DFT results

Ba4AuO (I41/a) | r2SCAN | N(EF) with SOC: 0.45 per eV per atom
SrCaHgPb (F-43m) | r2SCAN | N(EF) with SOC: 0.017 per eV per atom
hexagonal Ca5Ir3O12 (No. 189) | r2SCAN | N(EF) with SOC: 0.14 per eV per atom
Li3Ca2YbPb3 (P-6m2) | r2SCAN | N(EF) with SOC: 0.66 per eV per atom
orthorhombic CuZnIrO4 (No. 74) | r2SCAN | N(EF) with SOC: 0.09 per eV per atom
cubic La6CSb2 (No. 225) | r2SCAN+rVV10 | N(EF) with SOC: 0.99 per eV per atom
cubic Sr2TiIrO6 (No. 225) | r2SCAN | N(EF) with SOC: 0.32 per eV per atom
monoclinic BiCrS2 (No. 13) | r2SCAN | N(EF) with SOC: 0.14 per eV per atom
tetragonal plutonium monoantimonide (No. 123) | r2SCAN+rVV10 | N(EF) with SOC: 1.97 per eV per atom
monoclinic CsHgN (No. 12) | r2SCAN+rVV10 | N(EF) with SOC: 0.65 per eV per atom
orthorhombic La4SnP2 (No. 63) | r2SCAN+rVV10 | N(EF) with SOC: 0.54 per eV per atom
YbNi2Sn (Fm-3m) | r2SCAN | N(EF) with SOC: 1.85 per eV per atom
hexagonal Ba2IrO6 (No. 186) | r2SCAN | N(EF) with SOC: 0.47 per eV per atom
orthorhombic BiCr2IrO8 (No. 65) | r2SCAN+U | N(EF) with SOC: 0.07 per eV per atom
rhombohedral Rb2PaIr3O12 (No. 166) | r2SCAN | N(EF) with SOC: 0.11 per eV per atom
rhombohedral bismuth arsenide (No. 160) | r2SCAN+rVV10 | N(EF) with SOC: 0.06 per eV per atom